Crystal & Symmetry & System & Functional & Remark & Result \\
\hline
Ni4Cr (001) & I4/m & 6.9 Å slab & r2SCAN meta-GGA & - & magnetization M 1.08 μ_B/atom \\
strontium carbonate & Imm2 & Si incorporated on the C sublattice, 1 of 8 replaced & HSE06 hybrid DFT & doubtful & substitution energy E_sub -1.39 eV \\